4H-Ge (space group P6_3/mmc, hexagonal), +4.5% biaxial strain in the (0001) plane, other dimensions held; GGA-PBEsol; average nearest-neighbour interatomic distance 2.495 angstrom; shortest Ge–X distance (X in the first shell) 2.479 angstrom; longest Ge–neighbour distance in the first coordination sphere 2.538 angstrom
CrVS4 (space group P-6m2, hexagonal), +1.5% biaxial strain in the (0001) plane, other dimensions held; PBE+D3(BJ); average nearest-neighbour interatomic distance 2.323 angstrom; shortest V–X distance (X in the first shell) 2.340 angstrom; longest V–neighbour distance in the first coordination sphere 2.340 angstrom